First-principles data

## Si: the Si(001) surface with 1 Cl, 3 Ge and 2 Si added, structure 66a23a
PBEsol results
relative energy (starting structure = 0): -0.39 eV